Formula, Space group, Case, Method, Remark, Relaxation volume in charge state 0 [Å^3], "Biaxial strain coefficient of the formation energy, (001) plane, tensile strain positive, charge state q = 0 [meV/%]", "Strain derivative of the defect formation energy under uniaxial tension along [100], charge state 0 [meV/%]"
monoclinic HfO2, P21/c, "Lu on Hf's site next to interstitial Cu, in its lowest form at each charge", r2SCAN, not checked against measurements, 11.0, -196, -66